Task: estimate the r²SCAN result for Ni5Si2 in Cccm.
Answer: mean surface energy of the equilibrium shape 2.02 J/m², share of the equilibrium shape on its main form of face 30 %, flatness of the equilibrium shape 1, elongation of the equilibrium shape 1.01, sphericity of the equilibrium shape 0.95 and formation energy of a 5 nm particle -0.259 eV per atom

Task: estimate the LDA result for Ti3SnO in Cmcm.
Answer: mean surface energy of the equilibrium shape 1.69 J/m², share of the equilibrium shape on its main form of face 48 %, flatness of the equilibrium shape 1.12, elongation of the equilibrium shape 1.13, sphericity of the equilibrium shape 0.92 and formation energy of a 5 nm particle -1.258 eV per atom

Q: What does r2SCAN+rVV10 give for rhombohedral Bi2Se3 in R-3m?
A: The mean surface energy of the equilibrium shape is 0.29 J/m², the share of the equilibrium shape on its main form of face is 55 %, the flatness of the equilibrium shape is 2.92, the elongation of the equilibrium shape is 1, the sphericity of the equilibrium shape is 0.77 and the formation energy of a 5 nm particle is -0.355 eV per atom.

Task: estimate the GGA-PBEsol result for CdGaSbTe in R3m.
Answer: mean surface energy of the equilibrium shape 0.378 J/m², share of the equilibrium shape on its main form of face 50 %, flatness of the equilibrium shape 1, elongation of the equilibrium shape 1.03, sphericity of the equilibrium shape 0.91 and formation energy of a 5 nm particle -0.123 eV per atom